With HSE06+D3(BJ)//r2SCAN+rVV10, we obtain for a single Co adatom on bare rutile TiO2(110) (unreacted with the surface) (remark: the same calculation in r2SCAN+rVV10 missed its lab check; an atom lies within the surface; another search's cluster is lower in this method; the program warned about an electronic state; depends on the slab's thickness) a binding energy against the free atom (positive if bound) of 2.13 eV. Calculations on a lone Co adatom on pristine Ge(100) (asymmetric dimers, p(2×2) periodicity) (surface reactions not excluded) with r2SCAN+rVV10 (remark: this method missed its lab check; may include a change of the surface itself; an atom lies within the surface; it reacts with the surface, and a lower structure may well be missing) yield a binding energy against the free atom (positive if bound) of 4.41 eV. Calculations on Re/β-Mo₂N(001) (single adatom, clean surface) (adsorbed without reacting with the surface) with RPBE (remark: the same calculation in r2SCAN+rVV10 missed its lab check; rests on an intact structure that is metastable against reacting with the surface) yield a binding energy against the free atom (positive if bound) of 4.29 eV. With r2SCAN+rVV10, we obtain for a lone Mn adatom on Mo(110) with 0.5 ML of O preadsorbed at threefold hollows in a (2×1) pattern (surface reactions not excluded) (remark: this method missed its lab check; it reacts with the surface, and a lower structure may well be missing) a binding energy against the free atom (positive if bound) of 2.74 eV. Calculations on a lone Zn adatom on pristine Si(100) (asymmetric dimers, p(2×2) periodicity) (adsorbed without reacting with the surface) with r2SCAN+rVV10 (remark: this method missed its lab check) yield a binding energy against the free atom (positive if bound) of 1.51 eV. Calculations on a single zinc atom on the TiN(111) surface capped by a full NH monolayer at the lattice sites of the next nitrogen layer (adsorbed without reacting with the surface) with r2SCAN+rVV10 (remark: this method missed its lab check; an idealized termination) yield a binding energy against the free atom (positive if bound) of 0.21 eV. With HSE06+D3(BJ)//r2SCAN+rVV10, we obtain for a single Al adatom on β-Si3N4(10-10) with 4.5 NH2 and 4.5 NH per nm² (unreacted with the surface) (remark: the same calculation in r2SCAN+rVV10 missed its lab check; may include a change of the surface itself) a binding energy against the free atom (positive if bound) of 1.34 eV.